Q: What does r2SCAN-L give for Hf2TiRh (space group P4/mmm) (remark: doubtful)?
A: The average electron speed at the Fermi level is 2.599 10⁵ m/s.